Compound; System; Functional; Remark; Site spin magnetisation (Voronoi-cell integration) [electrons]
baddeleyite-type HfO2; (S_O + Al_Hf) complex, charge 0, spin 1/2, on the O site with 3 Hf at a mean 2.08 Å, about C1 symmetry, nucleus: Hf with 7 O at 2.08 to 2.24 Å and 1 S at 3.02 Å, 3.02 Å from the atom with the most spin; PBEsol on HSE06 geometries; this charge is never the stable one; -0.005